First-principles data

When a two-dimensional (2D) nanosheet of Bi3SbS2Te4 (Cm) (layer number N = 1) is calculated with PBEsol+D3(BJ) (remark: doubtful), the electron affinity is 4.2 eV.
We ran vdW-DF-cx on the (10-10) surface of wurtzite AlN (P63mc) (10.8 Å film) and found that its electron affinity is 3.0 eV. Experiment gives AlN (P63mc) an electron affinity of 1.9 eV.
When a two-dimensional (2D) nanosheet of GeBi2Te4 (R3m) (layer number N = 1) is calculated with MS2 (remark: doubtful), the electron affinity is 4.3 eV.
We ran GGA-PBE on a two-dimensional (2D) nanosheet of GeSSe (remark: doubtful) and found that its electron affinity is 5.9 eV.
We ran r²SCAN on a two-dimensional (2D) nanosheet of ordered Mo0.5W0.5S2 (C2/m) (2L) and found that its electron affinity is 4.2 eV.
We ran GGA-PBE on the (1 0 1) face of bismuth oxyselenide (I4/mmm) (3.7 Å thick film) and found that its electron affinity is 3.2 eV.
We ran HSE on the (0 1 0) face of In2AlPSb2 (Imm2) (11.0 Å thick film) (remark: doubtful: the step to a band edge, which was taken from another method's bands, may not hold here) and found that its electron affinity is 4.0 eV.
We ran GGA-PBE on the (0 1 0) face of Sn2Ge3Se2Te3 (Cm) (6.3 Å thick film) and found that its electron affinity is 4.2 eV.